First-principles data

Mo3S4Se4Sn in Pmm2, -2.25% isotropic strain within the (010) plane; GFN1-xTB (tight binding) (remark: doubtful: it relaxed to a cell whose proportions differ from the given one's by over 8%); volume: 18.4 Å3/atom
Sn3GeO8 in P3m1; PBE; formation energy per atom: -1.27 eV/atom